Simulation summary

1. GeO₂ in C2/c, monoclinic, (001) in-plane biaxial strain of +1%, no out-of-plane cell relaxation: DFT-PBEsol energy relative to the unstrained cell 0.368 meV/atom, mean in-plane stress, positive in tension 0.749 GPa
2. WMo in Cmmm, orthorhombic, (001) in-plane biaxial strain of -4.5%, no out-of-plane cell relaxation: PET-OMat-S (machine-learned potential) energy relative to the unstrained cell 146.4 meV/atom, mean in-plane stress, positive in tension -36.98 GPa
3. zinc-blende AlAs in F-43m, +2% biaxial strain in the (111) plane: WC energy relative to the unstrained cell 8.825 meV/atom, mean in-plane stress, positive in tension 2.949 GPa
4. In₃GaO₆ in R3, rhombohedral, +1.2% isotropic strain within the (0001) plane: PET-OMAD-S (machine-learned potential) energy relative to the unstrained cell 3.616 meV/atom, mean in-plane stress, positive in tension 3.995 GPa
5. Ni₃Zn₃Ge₂ in Pmm2, orthorhombic, shear strain of +1.12% between the [001] and [010] directions: PET-OMAD-S (machine-learned potential) energy relative to the unstrained cell 0.237 meV/atom, shear stress 0.530 GPa
6. CdHg₂ZnTe₄ in Pmm2, orthorhombic, uniaxial ε_[001] = +2.4%, ε_⊥ = 0: MACE-MPA-0+D3(BJ) (machine-learned potential) energy relative to the unstrained cell 3.033 meV/atom, uniaxial stress, positive in tension 1.199 GPa
7. MgZnO₂ in Pmc2₁, orthorhombic, under uniaxial strain of +1% in the [100] direction: DFT-PBEsol energy relative to the unstrained cell 0.458 meV/atom, uniaxial stress, positive in tension 1.195 GPa
8. ScGaO₃ in Pnma, orthorhombic, uniaxial ε_[001] = +1.5%, ε_⊥ = 0: DFT-PBE energy relative to the unstrained cell 2.148 meV/atom, uniaxial stress, positive in tension 4.698 GPa
9. In₃GaN₄ in P3m1, trigonal, (0001) in-plane biaxial strain of +2%, no out-of-plane cell relaxation: CHGNet 0.3.0 (machine-learned potential) energy relative to the unstrained cell 8.870 meV/atom, mean in-plane stress, positive in tension 4.516 GPa
10. ZnGeTi₂O₆ in R3, rhombohedral, (0001) in-plane biaxial strain of -3%, no out-of-plane cell relaxation: PET-MAD-S 1.6 (machine-learned potential) energy relative to the unstrained cell 24.24 meV/atom, mean in-plane stress, positive in tension -12.53 GPa
11. InTeI, atomically thin sheet, uniaxial strain of +1.5% parallel to the shortest primitive vector: DFT-PBE energy relative to the unstrained cell 0.816 meV/atom, uniaxial stress, positive in tension 0.313 N/m
12. AgCuHgI₄ in P222, orthorhombic, -2% isotropic strain within the (001) plane: GFN1-xTB (tight binding) energy relative to the unstrained cell 2.818 meV/atom, mean in-plane stress, positive in tension -0.640 GPa
13. GdLaPd₄ in F-43m, cubic, -2% isotropic strain within the (001) plane: PET-OMat-S (machine-learned potential) energy relative to the unstrained cell 5.978 meV/atom, mean in-plane stress, positive in tension -2.463 GPa
14. MgCdHf₂O₆ in R3, rhombohedral, shear strain of +1.12% between the [0001] and [11-20] directions: PET-OMAD-S (machine-learned potential) energy relative to the unstrained cell 0.239 meV/atom, shear stress 0.562 GPa
15. Sc2GaAlO6 in R3, -1.5% biaxial strain in the (0001) plane: DFT-PBEsol energy relative to the unstrained cell 6.679 meV/atom, mean in-plane stress, positive in tension -6.614 GPa
16. Hf₄N₃ in I4/mmm, tetragonal, -0.5% isotropic strain within the (001) plane: SevenNet-l3i5 (machine-learned potential) energy relative to the unstrained cell 0.871 meV/atom, mean in-plane stress, positive in tension -2.098 GPa
17. TiPO₄ in Cmcm, orthorhombic, -1% isotropic strain within the (010) plane: PET-OMAD-S (machine-learned potential) energy relative to the unstrained cell 1.775 meV/atom, mean in-plane stress, positive in tension -2.684 GPa
18. Ga₄Al₂N₃As₃ in P3m1, trigonal, -2% isotropic strain within the (0001) plane: PET-MAD-S 1.6 (machine-learned potential) energy relative to the unstrained cell 7.310 meV/atom, mean in-plane stress, positive in tension -3.683 GPa
19. FeCoNi in P3m1, +1.2% shear strain between [0001] and [1-100]: PET-OMat-S (machine-learned potential) energy relative to the unstrained cell 0.172 meV/atom, shear stress 0.422 GPa
20. LaYO3 in P3m1, +2.4% biaxial strain in the (0001) plane: DFT-PBEsol energy relative to the unstrained cell 12.79 meV/atom, mean in-plane stress, positive in tension 5.660 GPa
21. tetragonal SrTiO₃ in I4/mcm, tetragonal, under uniaxial strain of +2% in the [001] direction: DFT-PBEsol energy relative to the unstrained cell 3.786 meV/atom, uniaxial stress, positive in tension 5.031 GPa
22. Ga₆PAs₂Sb₃ in Pm, monoclinic, under uniaxial strain of +1.5% in the [001] direction: PET-MAD-S 1.6 (machine-learned potential) energy relative to the unstrained cell 1.710 meV/atom, uniaxial stress, positive in tension 1.432 GPa
23. CdZn₄SSe₄ in R3m, rhombohedral, under uniaxial strain of -0.75% in the [0001] direction: Stillinger-Weber (force field) energy relative to the unstrained cell 0.385 meV/atom, uniaxial stress, positive in tension -0.692 GPa
24. SnSiO₄ in C2, monoclinic, under uniaxial strain of +2% in the [001] direction: MACE-MPA-0 (machine-learned potential) energy relative to the unstrained cell 1.023 meV/atom, uniaxial stress, positive in tension 0.893 GPa